Crystal  Space group  Theory  Result
IrSbP  P21/c  SevenNet-0 (machine-learned potential)  VRH shear modulus G 27.49 GPa; Hill-averaged Young's modulus 76.68 GPa; Poisson's ratio (Voigt–Reuss–Hill average) 0.395; aggregate compressional wave velocity V_P 3.986 km/s; aggregate shear-wave velocity V_S 1.664 km/s; Debye temperature from elastic constants 209.2 K
Zr2As2S  I4/mmm  PBEsol  volume per atom 31.3 Å³ per atom